Simulation summary

Calculations on HgBeTe2 (101) [P4_2/m] with r²SCAN+rVV10 yield a specific surface energy of 0.27 J m⁻². With the RPA on formation and cohesion (on r²SCAN's orbitals), we obtain for SrNiF6 [P4_2/mcm] a RPA cohesive energy of 3.74 eV atom⁻¹ and a formation energy from exact exchange plus RPA correlation (EXX+RPA) of -2.47 eV atom⁻¹. With vdW-DF-cx, we obtain for PdS2O7 [I4/m] a net magnetic moment μ of 0.00 μB per atom. With HSE, we obtain for ScS2 [Pnma] a calculated min. direct gap of 2.54 eV. With r²SCAN+rVV10, we obtain for Ti3PtP2 [Pnma] (remark: the magnetic order is undecided) a largest site-resolved magnetic moment of 0.16 Bohr magnetons, a μ_0M_s of 0.00 T, a magnitude of the spin polarization at the Fermi level of 0.00 % and an energetic preference for ferromagnetism over the lowest-lying alternative ordering of -2 meV per magnetic atom. Calculations on Mn2GaAl(AsO4)4 [C2] with r²SCANh yield a volume per atom of 14.6 Å3/atom. Calculations on Ba5Ru2O10 [P6_3/mmc] with r²SCAN yield a largest site-resolved magnetic moment of 1.43 Bohr magnetons, a μ_0M_s of 0.00 T and an energetic preference for ferromagnetism over the lowest-lying alternative ordering of -43 meV per magnetic atom. With r²SCANh, we obtain for monoclinic Sm2MoO6 (remark: 4f levels left out) a calculated bandgap energy of 3.29 eV. With GGA-PBEsol, we obtain for Ti3Mn3C [Fd-3m] (remark: the magnetic order is undecided) a largest site-resolved magnetic moment of 0.55 Bohr magnetons, a μ_0M_s of 0.09 T, a magnitude of the spin polarization at the Fermi level of 10 % and an energetic preference for ferromagnetism over the lowest-lying alternative ordering of 2 meV per magnetic atom. Calculations on Zr3Nb2Sn2Ge [Ima2] with the RPA on formation and cohesion (on r²SCAN's orbitals) (remark: from hcp Zr and white Sn) yield a formation energy from exact exchange plus RPA correlation (EXX+RPA) of -0.61 eV atom⁻¹. With r²SCAN+DMFT at 600 K, we obtain for VCrGaN [Pnma] (double counting: following, bands: r2scan, kelvin: 600) a DMFT magnetic-ion character of the band-edge states (lesser of the two edge values, 0 if there is no gap or a broad band defines it) of 0.00 %. With r²SCAN+rVV10, we obtain for ZnNbF6 [P-1] a formation enthalpy of -3.02 eV atom⁻¹.